Calculated properties

We ran rVV10 on a neutral S vacancy (next to 2 Sn and 1 V) in VSnS4 [P2/c] (24-atom cell, from the pure elements) (remark: doubtful: this method may have relaxed the cell to another structure than the given one) and found that its formation energy is 0.54 eV.
When the Pb_Ga defect in Zr6FeGa2 intermetallic [P-62m, hexagonal] (1 in 6) is calculated with DFT-r2SCAN, the a is 7.879 Å, the length of lattice vector c is 3.374 Å, the mean distance between the dopant and its 11 nearest neighbours is 3.120 Å and the volume change per atom is 1.894 %.